Calculated properties

## HfSeTe, two-dimensional structure
DFT (LDA) results
density of states within about 0.4 eV of the Fermi energy: 0.222 states/eV per atom

## B11 ZrAg
r2SCAN+D3(BJ)-ATM results
density of states within about 0.4 eV of the Fermi energy: 0.523 states/eV per atom

## cubic CsRbSb₂O₆ in No. 225, substitutional thallium on the rubidium site, site fraction 1/4
DFT (PBEsol) results
remark: doubtful
density of states within about 0.4 eV of the Fermi energy: 0.122 states/eV per atom

## orthorhombic Ca₂NiH₄ in No. 65
RPBE results
density of states within about 0.4 eV of the Fermi energy: 0.302 states/eV per atom

## theta-TaN in No. 187, neutral oxygen in an interstitial position, 36-atom host supercell
DFT (PBEsol) results
density of states within about 0.4 eV of the Fermi energy: 0.046 states/eV per atom

## trigonal ordered Zr₀.₇₅Ti₀.₂₅Re₂ in No. 156
DFT (PBEsol) results
density of states within about 0.4 eV of the Fermi energy: 0.984 states/eV per atom
arithmetic mean of the Voigt and Reuss shear moduli: 72.59 GPa
polycrystalline Young's modulus (Hill): 200.0 GPa
maximum zone-centre vibrational frequency of the computational cell: 256.1 1/cm
mixing enthalpy with respect to P63/mmc ZrRe₂ and P63/mmc TiRe₂: 3.274 meV/atom
Hill-averaged Poisson ratio: 0.377

## tetragonal LiPt₆Cd in No. 123
DFT (PBEsol) results
density of states within about 0.4 eV of the Fermi energy: 0.709 states/eV per atom

## monoclinic ordered MoGe₁.₂₅Si₀.₇₅ in No. 6, substitutional arsenic on the germanium site (site 1 of 5), x_As = 20%
PW91 results
density of states within about 0.4 eV of the Fermi energy: 0.217 states/eV per atom

## Zr2Ga in I4/mcm, neutral O interstitial, 24-atom cell
DFT (r2SCAN) results
density of states within about 0.4 eV of the Fermi energy: 0.787 states/eV per atom

## tetragonal RhCoAl₂ in No. 123, neutral aluminum-site vacancy, 32-atom host supercell
DFT (PBE) results
density of states within about 0.4 eV of the Fermi energy: 0.337 states/eV per atom
total spin moment ms of the cell: 0.003 μ_B
maximum atom-resolved spin moment: 0.001 μ_B

## HfZrAl in Ima2
DFT (PBEsol) results
density of states within about 0.4 eV of the Fermi energy: 0.991 states/eV per atom

## orthorhombic CoCuAl₂ in No. 65
DFT (LDA) results
remark: doubtful
density of states within about 0.4 eV of the Fermi energy: 0.605 states/eV per atom